Simulation summary

When CuZnV2O7 [C2] is calculated with r2SCAN and HSE06, the largest squared electromechanical coupling factor for thickness-shear vibration is 1.6 %, the maximum effective transverse piezoelectric stress constant of a clamped thin film is 0.36 C m⁻² and the maximum energy harvesting figure of merit is 1.6 GPa.

We ran HSE06 hybrid DFT on monoclinic Na₂BeF₄ [P2₁/c, #14] and found that its optical permittivity ε_opt is 1.72, its n is 1.31, its n_max − n_min is 0.003, its reflectivity below the band gap is 0.018 and its electronic part of the polarisability (α_el) is 3.92 Å³ per formula unit.

We ran r2SCAN meta-GGA on tetragonal tungsten bronze Ba₃ZrNb₄O₁₅ and found that its spontaneous electric polarisation (P_s) is 31.5 μC cm⁻², its upper bound on the polarization switching barrier is 4.9 meV atom⁻¹, its upper bound to the double-well depth of the polar distortion is 4.9 meV atom⁻¹, its upper bound on the theoretical polarization switching field is 2.7 MV/cm and its E_nonpolar − E_polar is 4.9 meV atom⁻¹.

When 6H-Ba₃NiRu₂O₉ is calculated with r2SCAN+U and PBEsol+U, the maximum polar LO phonon wavenumber is 708 1/cm.

When tetragonal Sr₂Ag₂SeSF₂ [P4mm, #99] is calculated with r2SCAN meta-GGA (remark: signs depend on the cell's orientation), the piezoelectric stress coefficient e15 is 0.09 C m⁻², the piezoelectric stress coefficient e31 is 0.04 C m⁻² and the piezoelectric stress coefficient e33 is 0.01 C m⁻².

We ran HSE06 + spin-orbit coupling on free carriers (electrons) in rhombohedral MgHgSeS [R3m, #160] and found that its thermopower at 300 K for a doping level of 1e+18 cm⁻³ is -232 μV K⁻¹, its thermopower at 300 K for a doping level of 1e+19 cm⁻³ is -82 μV K⁻¹ and its thermopower at 300 K for a doping level of 1e+20 cm⁻³ is -23 μV K⁻¹.

We ran r2SCAN meta-GGA on trigonal Ga₄Al₂O₉ [P3̄c1, #165] (at 300 K) and found that its median mean free path of heat-carrying phonons is 89 nm, its median group speed of heat-conducting phonon modes is 4.6 km s⁻¹ and its median lifetime of heat-carrying phonons is 17 ps.

We ran r2SCAN + spin-orbit coupling on p-type carriers in cubic DyNiBi [F4̄3m, #216] (remark: The undoped crystal's own electrons and holes change the coefficient by 10 μV/K or more up to 10¹⁸ per cm³ at 300 K, up to 10¹⁹ at 600 K and up to 10²⁰ at 900 K, and the second set's often at heavier doping and lower temperature too. Those values, of which some even have their sign reversed, hang on the gap, and on giving electrons and holes the same relaxation time. In the DFT code and without spin-orbit coupling, HSE06 gives these bands a gap of 0.31 eV) and found that its thermopower at 300 K for a doping level of 1e+18 cm⁻³ is 384 μV K⁻¹, its thermopower at 300 K for a doping level of 1e+19 cm⁻³ is 251 μV K⁻¹, its thermopower at 300 K for a doping level of 1e+20 cm⁻³ is 96 μV K⁻¹ and its thermopower at 300 K for a doping level of 1e+21 cm⁻³ is 27 μV K⁻¹.

We ran r2SCAN meta-GGA on tetragonal Na₅Ho₄Si₄O₁₆F [I4̄, #82] and found that its largest squared electromechanical coupling factor for thickness-shear vibration is 0.6 %, its maximum effective transverse piezoelectric stress constant of a clamped thin film is 0.35 C m⁻² and its maximum energy harvesting figure of merit is 1.0 GPa.

We ran r2SCAN + spin-orbit coupling on p-type carriers in rock-salt TmBi (remark: The undoped crystal's own electrons and holes change the coefficient by 10 μV/K or more up to 10²¹ per cm³ at 300 K, up to 10²¹ at 600 K and up to 10²¹ at 900 K, and the second set's often at heavier doping and lower temperature too. Those values, of which some even have their sign reversed, hang on the overlap, and on giving electrons and holes the same relaxation time. r2SCAN can close a real gap. In the DFT code and without spin-orbit coupling, HSE06 gives these bands no gap) and found that its thermopower at 900 K for a doping level of 1e+18 cm⁻³ is -18 μV K⁻¹, its thermopower at 900 K for a doping level of 1e+19 cm⁻³ is -18 μV K⁻¹, its thermopower at 900 K for a doping level of 1e+20 cm⁻³ is -17 μV K⁻¹ and its thermopower at 900 K for a doping level of 1e+21 cm⁻³ is -1 μV K⁻¹.

When BiCoSeO6 [P-31c] is calculated with r2SCAN+U, the average on-site IFC (Bi) is 138 N/m, the average on-site IFC (Co) is 522 N/m, the average on-site IFC (Se) is 601 N/m and the average on-site IFC (O) is 241 N/m.

When hexagonal YInO₃ [P6₃cm, #185] is calculated with r2SCAN meta-GGA, the thermal-expansion term (dE_g/dT)_TE at 300 K is -0.08 meV/K, the lattice expansion contribution to the zero-point renormalization of the band gap is -26 meV and the thermal expansion (TE) correction to the static-lattice bandgap at 300 K is -38 meV.

When Zr2RuPtSb2 [I-42d] is calculated with HSE06 + spin-orbit coupling, the thermopower of the undoped material at 900 K assuming DOS-proportional scattering is 178 μV K⁻¹.

When monoclinic CaSnGeO₅ [C2/c, #15] is calculated with r2SCAN meta-GGA, the strongest IR peak position is 742 1/cm, the I_IR of the strongest band is 850 km/mol, the summed IR intensity ΣI_IR is 5219 km/mol and the maximum polar LO phonon wavenumber is 838 1/cm.

We ran r2SCAN meta-GGA on Ba2(TeO2)(TeO3) [Pm] (remark: signs depend on the cell's orientation) and found that its piezoelectric stress coefficient e11 is -0.62 C m⁻², its piezoelectric stress coefficient e12 is -0.05 C m⁻², its piezoelectric stress coefficient e13 is 0.00 C m⁻², its piezoelectric stress coefficient e15 is -0.05 C m⁻², its piezoelectric stress coefficient e24 is 0.30 C m⁻² and its piezoelectric stress coefficient e26 is -0.56 C m⁻².

We ran r2SCAN meta-GGA on RbEu(SO4)2 [C2/c] and found that its Rb rms displacement from equilibrium along a, ⟨u_a²⟩^(1/2), at 298 K is 0.130 Å, its rms displacement of Rb along the b axis at 298 K is 0.154 Å, its root-mean-square displacement of rubidium along the c axis at 298 K is 0.156 Å, its Eu rms displacement from equilibrium along a, ⟨u_a²⟩^(1/2), at 298 K is 0.109 Å, its rms displacement of Eu along the b axis at 298 K is 0.091 Å and its root-mean-square displacement of europium along the c axis at 298 K is 0.108 Å.